Formula & Space group & Functional & Theoretical smallest valence-to-conduction band gap at the same k-point [eV] \\
\hline
ordered In0.5Al0.5S & I-42d & TASK & 3.053 \\